Calculated properties

When the Sb_As defect (site 1 of 2) in B₅N₃As₂ [#8] (1 in 6) is calculated with r²SCAN+D3(BJ)+SOC (remark: doubtful: it includes the strain energy of another functional's geometry), the substitution energy is 3.28 eV.